| compound | case | functional | remark | result |
|---|---|---|---|---|
| rutile-phase TiO2 doped substitutionally with 1 Al in place of Ti and interstitially with 1 H per 8 formula units | film orientation: (101), in-plane lattice: clamped to RuO2, space group: P1, configuration: lowest in energy found, axes: ideal rutile cell | GGA-PBEsol | not checked against measurements; for one orientation of the dopants; the film keeps a shear from its dopants' order | cell length a 4.663 Å; cell parameter along the b axis 4.407 Å; cell length c 2.944 Å |
| a layer of atomic O on the Si-terminated MnP-type RhSi(011) surface | axes b < a < c, 10.1 O atoms/nm² | rev-vdW-DF2 | this method missed its lab check on pure metals; the layer reconstructs the surface, and other reconstructions may be lower; metastable, as a structure with a displaced host atom lies over 1 eV lower | reaction energy per O atom for H2O(g) → O* + H2(g), negative if exothermic -0.23 eV |